Ta5TiN3 [Cm]
functional: r2SCAN
energy of formation: -1.14 eV per atom

tantalum monoarsenide (TaAs) [I41md], (001) in-plane biaxial strain of +1.6%, no out-of-plane cell relaxation
functional: PET-OMat-S (machine-learned potential)
energy relative to the unstrained cell: 11.79 meV/atom
mean in-plane stress, positive in tension: 6.444 GPa

GeBiGa3Te7 [P3m1]
functional: rVV10
density of states within about 0.4 eV of the Fermi level: 0.467 states/eV per atom

Ga2S2Se [Imm2]
functional: PBE
remark: without LO-TO splitting
top optical phonon: 331 cm⁻¹

GeSi3 [P2/m], (100) plane strained biaxially by -2.4%
functional: Tersoff (force field)
lowest optical phonon at the zone centre (negative if imaginary): 137.7 cm⁻¹

NbSi2C3 [I-4m2], uniaxial strain ε = -1% along [001]
functional: r2SCAN
volume: 11.6 Å³ per atom

Li5NCl2 [R-3m], uniaxial strain ε = -1.5% along [1-100]
functional: HSE06
calculated smallest direct gap: 3.228 eV

WReS4, nanosheet
functional: r2SCAN
work function: 4.46 eV

Pb2Hg3S5 [I-4m2], (001) plane strained biaxially by -2%
functional: PBEsol
strain normal to the (001) plane: 2.859 %

gallium sesquitelluride (Ga2Te3) [Cc]
functional: PBE
mean distance from the Te site to its first shell of neighbours: 2.678 Å

Bi2TiAlO6 [I4/m]
functional: LDA
energy of formation: -2.44 eV per atom

lithium niobite (LiNbO2), (11-20) plane strained biaxially by +1%
functional: PBEsol
remark: without LO-TO splitting
top optical phonon: 696 cm⁻¹